First-principles data

[rev-vdW-DF2//r2SCAN+rVV10] fully dehydroxylated α-quartz SiO2(0001) surface terminated by siloxane bridges, reaction WF6 → WF5* + F* (dissociative adsorption), 1.44 nm² surface cell (remark: not checked against measurements): adsorption energy before reaction (negative if bound) = -0.21 eV, reaction energy (from the separated reactants to the product, at the best site found) = 1.38 eV